DFT results

We ran HSE06 on self-trapped holes (a peroxide at charge +2) in amorphous In-Ga-Zn oxide (In:Ga:Zn = 3:1:2) (on atoms within a few Å of an O site at the top of the valence band, originally bonded to Ga at 1.97 Å, Zn at 1.97 Å, Zn at 2.01 Å, Zn at 2.03 Å) (remark: a learned potential made the glass; not checked against measurements, and a related check on crystals missed; a single hole may be bound too weakly; one site in one model) and found that its effective correlation energy U_eff is -0.59 eV.

We ran HISS on an O vacancy near the interface of orthorhombic Hf0.5Zr0.5O2(100) on amorphous SiO2 (4.5 Å into the orthorhombic Hf0.5Zr0.5O2 from interface 1, at a site bonded to 2 Hf + 1 Zr) (remark: one site in one model; the same calculation in HSE06 missed its lab check) and found that its effective electron correlation energy, U_eff, of the defect in charge state +1 is 0.20 eV.

We ran HSE06 on V_Si near the SiO2/Si(001) interface, model 3 (4.8 Å deep on the Si side of interface 2, 4 Si bonds at the site) (remark: one site in one model; a nearby site is lower; a lower state of another sort isn't counted; the defect moves or rebonds away from this site; not converged with the cell's size; this method missed its lab check) and found that its effective electron correlation energy, U_eff, of the defect in charge state 0 is 0.46 eV.

When an interface-adjacent H interstitial in the Al2O3/GaN(0001) heterostructure (3.5 Å inside GaN from interface 2, where its N face (000-1) meets Al2O3, charge +1 geometry bonded to 1 N, charge -1 geometry bonded to 3 Ga) is calculated with HSE06 (remark: one site in one model; the H stays a proton, with its electrons on the stack's own atoms; its depth differs with its charge; this method missed its lab check), the effective electron correlation energy, U_eff, of the defect in charge state 0 is -2.34 eV.

When the molecular O2 interstitial defect in low-density a-InGaZnO4 (5.24 g/cc) (void-adjacent site where it sits as triplet O2 in charge state 0, neither O bonded to a metal) is calculated with r2SCAN (remark: a learned potential made the glass; not checked against measurements, and a related check on crystals missed; one site in one model; includes a lasting rearrangement of the glass), the effective correlation energy U_eff is 0.21 eV.

When the O-site N dopant in amorphous InGaZnO (In/Ga/Zn = 5/1/3) (averaged over sites) is calculated with DD-PBE0 (remark: a learned potential made the glass; not checked against measurements, and a related check on crystals missed; a single hole may be bound too weakly), the effective correlation energy U_eff is 0.00 eV.

We ran TASK on interstitial H near the interface of HfO2 on In-terminated InP(001) (0.1 Å into the amorphous HfO2 from interface 2, the lower cation-terminated (001) face of InP against HfO2, bonded to 1 O at charge +1, bonded to 1 O at charge -1) (remark: one site in one model; includes a wider rearrangement of the stack; the H stays a proton, with its electrons on the stack's own atoms; the same calculation in HSE06 missed its lab check) and found that its effective electron correlation energy, U_eff, of the defect in charge state 0 is -1.01 eV.

We ran HSE06 on oxygen interstitial defect in a-In-Ga-O, In/Ga = 1/5 (at the position where it settles into a peroxide moiety at charge 0, one O bridging Ga atoms at 1.91 and 2.07 Å, the other bridging Ga atoms at 1.98 and 2.29 Å) (remark: a learned potential made the glass; not checked against measurements, and a related check on crystals missed; a single hole may be bound too weakly; one site in one model) and found that its effective correlation energy U_eff is -0.53 eV.

We ran r2SCAN on a peroxide-type STH defect (q = +2) in a-InGaZnO (In/Ga/Zn = 3/1/1) (on atoms at most a few Å from an O site at the VB maximum, starting bond distances to Ga/Zn/In = 1.83/2.03/2.10 Å) (remark: a learned potential made the glass; not checked against measurements, and a related check on crystals missed; a single hole may be bound too weakly; one site in one model; the holes would rather be in the valence band) and found that its effective correlation energy U_eff is 0.44 eV.

When the hydrogen interstitial (H_i) in the vicinity of the bixbyite In2O3(001)–amorphous Al2O3 interface (7.3 Å into the bixbyite In2O3 from interface 1, bonded to 1 O at charge +1, bonded to 2 In at charge -1) is calculated with TASK (remark: one site in one model; its depth differs with its charge; the same calculation in HSE06 missed its lab check), the effective electron correlation energy, U_eff, of the defect in charge state 0 is -3.23 eV.

When N on O's site in amorphous In-Ga-Zn oxide (In:Ga:Zn = 3:2:1) (at an O site originally bonded to Ga at 1.84 Å, In at 2.08 Å, In at 2.11 Å) is calculated with DD-PBE0 (remark: a learned potential made the glass; not checked against measurements, and a related check on crystals missed; a single hole may be bound too weakly; one site in one model), the effective correlation energy U_eff is 0.36 eV.

We ran HSE06 (relaxed in HSE06) on a single O2 molecule in an interstitial position in amorphous 1:2 Ga-Zn oxide (void-adjacent site where it sits as triplet O2 in charge state 0, neither O bonded to a metal) (remark: a learned potential made the glass; not checked against measurements, and a related check on crystals missed; one site in one model; includes a lasting rearrangement of the glass) and found that its effective correlation energy U_eff is -0.12 eV.

When interstitial O atom in the vicinity of the a-SiO2/a-InGaZnO4 interface (0.4 Å into the amorphous InGaZnO4 from interface 2, bonded to 1 O + 1 Si at charge +1, bonded to 1 Si + 1 Zn at charge -2) is calculated with HSE06 (remark: one site in one model; the defect moves or rebonds away from this site; not converged with the cell's size; this method missed its lab check), the effective electron correlation energy, U_eff, of the defect in charge state -1 is -0.68 eV.

When a threefold-coordinated Ga with a dangling bond, bonded to two As and one O, near the interface of Al2O3 on the cation-terminated In0.5Ga0.5As(001) surface (interface 1 (cation-terminated upper (001) face of In0.5Ga0.5As under Al2O3), 0.4 Å into In0.5Ga0.5As) is calculated with TASK (remark: one site in one model; the same calculation in HSE06 failed its lab check on Si and SiC), the effective electron correlation energy, U_eff, of the defect in charge state 0 is 0.33 eV.

When STHs (O-O peroxide defect, q = +2) in a-Ga-Zn-O (Ga/Zn = 2/1) (within a few Å of a VBM O site, initial bond lengths: O–Ga 1.82 Å, O–Zn 1.90 and 1.94 Å) is calculated with HSE06 (remark: a learned potential made the glass; not checked against measurements, and a related check on crystals missed; a single hole may be bound too weakly; one site in one model; a lower form of another sort isn't counted), the effective correlation energy U_eff is -1.33 eV.

When O at an interstitial site in amorphous In-Ga-Zn oxide (In:Ga:Zn = 1:3:6 at. ratio) (at a site where it rests at charge 0 as a peroxide ion, with O bonded to Ga at 1.92 Å, Zn at 2.02 Å, and O bonded to Zn at 2.05 Å, Zn at 2.06 Å, In at 2.65 Å) is calculated with HSE06 (relaxed in HSE06) (remark: a learned potential made the glass; not checked against measurements, and a related check on crystals missed; one site in one model), the effective correlation energy U_eff is -0.56 eV.

We ran HISS on a peroxide-type STH defect (q = +2) in a-InGaZnO (In/Ga/Zn = 2/1/2) (on atoms within a few Å of an O site at the top of the valence band, originally bonded to Zn at 1.91 Å, Zn at 1.95 Å, In at 2.04 Å, Zn at 2.22 Å) (remark: a learned potential made the glass; not checked against measurements, and a related check on crystals missed; a single hole may be bound too weakly; one site in one model) and found that its effective correlation energy U_eff is -0.37 eV.

When the O-site N dopant in amorphous InGaZnO (In/Ga/Zn = 2/2/1) (at an O site with original bond lengths of 1.85 and 1.86 Å (Ga–O) and 2.25 Å (In–O)) is calculated with DD-PBE0 (remark: a learned potential made the glass; not checked against measurements, and a related check on crystals missed; a single hole may be bound too weakly; one site in one model), the effective correlation energy U_eff is 0.65 eV.

When an interstitial O2 molecule in 1:1:2 amorphous In-Ga-Zn oxide (ratio In:Ga:Zn) (void-adjacent site where it sits as triplet O2 in charge state 0, neither O bonded to a metal) is calculated with HISS (remark: a learned potential made the glass; not checked against measurements, and a related check on crystals missed; one site in one model; includes a lasting rearrangement of the glass), the effective correlation energy U_eff is -0.68 eV.

When self-trapped holes (a peroxide at charge +2) in amorphous In-Ga-Zn oxide (In:Ga:Zn = 2:3:1) (on atoms within a few Å of an O site at the top of the valence band, originally bonded to Ga at 1.90 Å, Zn at 1.96 Å, In at 2.09 Å) is calculated with HSE06 (remark: a learned potential made the glass; not checked against measurements, and a related check on crystals missed; a single hole may be bound too weakly; one site in one model), the effective correlation energy U_eff is -0.50 eV.

We ran HISS on STHs (O-O peroxide defect, q = +2) in a-In-Zn-O (In/Zn = 1/5) (within a few Å of an O site at the valence band maximum, originally coordinated to four Zn atoms at 1.93, 1.94, 1.97 and 2.49 Å) (remark: a learned potential made the glass; not checked against measurements, and a related check on crystals missed; a single hole may be bound too weakly; one site in one model) and found that its effective correlation energy U_eff is -1.37 eV.

When near-interface N vacancy in Si3N4/Si(001) (2.4 Å from interface 1 in a-Si3N4, coordinated by 3 Si) is calculated with TASK (remark: one site in one model; includes a wider rearrangement of the stack; not converged with the cell's size; the same calculation in HSE06 missed its lab check), the effective electron correlation energy, U_eff, of the defect in charge state 0 is -1.36 eV.

When an interstitial O2 molecule in 5:1:6 amorphous In-Ga-Zn oxide (ratio In:Ga:Zn) (void-adjacent site where it sits as triplet O2 in charge state 0, neither O bonded to a metal) is calculated with DD-PBE0 (remark: a learned potential made the glass; not checked against measurements, and a related check on crystals missed; one site in one model; includes a lasting rearrangement of the glass), the effective correlation energy U_eff is 0.40 eV.

When STHs (O-O peroxide defect, q = +2) in a-Ga-Zn-O (Ga/Zn = 5/1) (on atoms within a few Å of an O site at the top of the valence band, originally bonded to Ga at 1.86 Å, Zn at 1.96 Å, Zn at 1.97 Å, Ga at 2.14 Å) is calculated with HSE06 (remark: a learned potential made the glass; not checked against measurements, and a related check on crystals missed; a single hole may be bound too weakly; one site in one model), the effective correlation energy U_eff is -0.28 eV.

When nitrogen incorporated in place of oxygen in the amorphous Ga2O3 network (on a threefold-coordinated O site with Ga neighbors at 1.84, 1.84 and 1.91 Å in the pristine host) is calculated with r2SCAN (remark: a learned potential made the glass; not checked against measurements, and a related check on crystals missed; a single hole may be bound too weakly; one site in one model; may include the glass's own relaxation), the effective correlation energy U_eff is 1.07 eV.

We ran r2SCAN on O at an interstitial site in amorphous In-Ga-Zn oxide (In:Ga:Zn = 1:4:1 at. ratio) (at a site where it rests at charge 0 as a peroxide ion, with O bonded to Ga at 2.06 Å, In at 2.26 Å, Zn at 2.29 Å, and O bonded to Ga at 1.97 Å, In at 2.17 Å) (remark: a learned potential made the glass; not checked against measurements, and a related check on crystals missed; a single hole may be bound too weakly; one site in one model) and found that its effective correlation energy U_eff is -0.83 eV.

We ran HISS on O at an interstitial site in amorphous In-Ga-Zn oxide (In:Ga:Zn = 1:1:4 at. ratio) (at a site where it rests at charge 0 as a peroxide ion, with O bonded to Zn at 1.94 Å, Zn at 2.02 Å, Zn at 2.26 Å, and O bonded to In at 2.11 Å, In at 2.19 Å) (remark: a learned potential made the glass; not checked against measurements, and a related check on crystals missed; a single hole may be bound too weakly; one site in one model) and found that its effective correlation energy U_eff is -2.47 eV.

When a polar-face SiO2/4H-SiC structure with one C atom near the interface replaced by Si (3.0 Å from interface 2 toward the 4H-SiC bulk, C face (000-1) of 4H-SiC in contact with SiO2, Si-coordinated site, CN = 4) is calculated with HSE06 (remark: one site in one model; includes a wider rearrangement of the stack; this method missed its lab check), the effective electron correlation energy, U_eff, of the defect in charge state +1 is 0.43 eV.

When an O vacancy near an interface of the Hf0.5Zr0.5O2/SiO2/Si(001) stack (0.9 Å into the amorphous Hf0.5Zr0.5O2 from interface 3, the second interface of SiO2 with Hf0.5Zr0.5O2, at a site bonded to 1 Si + 2 Zr) is calculated with HISS (remark: one site in one model; includes a wider rearrangement of the stack; not converged with the cell's size; a lower structure may be missing; the same calculation in HSE06 missed its lab check), the effective electron correlation energy, U_eff, of the defect in charge state +1 is -1.88 eV.

When a Si vacancy near the pseudomorphic Si0.5Ge0.5/Si(001) interface (7.7 angstroms inside the Si0.5Ge0.5 from interface 1, at a site with 2 Ge and 2 Si bonds) is calculated with r2SCAN (remark: one site in one model; the same calculation in HSE06 missed its lab check), the effective electron correlation energy, U_eff, of the defect in charge state -1 is 0.22 eV.

When an interstitial O2 molecule in 1:3:2 amorphous In-Ga-Zn oxide (ratio In:Ga:Zn) (void-adjacent site where it sits as triplet O2 in charge state 0, neither O bonded to a metal) is calculated with HISS (remark: a learned potential made the glass; not checked against measurements, and a related check on crystals missed; one site in one model), the effective correlation energy U_eff is 0.33 eV.

When interstitial O in amorphous In-Zn oxide (In:Zn = 1:1) (at a site where it rests at charge 0 as a peroxide ion, with O bonded to Zn at 1.99 Å, Zn at 2.16 Å, In at 2.21 Å, and O bonded to Zn at 2.12 Å, Zn at 2.19 Å, In at 2.30 Å) is calculated with DD-PBE0 (remark: a learned potential made the glass; not checked against measurements, and a related check on crystals missed; a single hole may be bound too weakly; one site in one model), the effective correlation energy U_eff is -0.62 eV.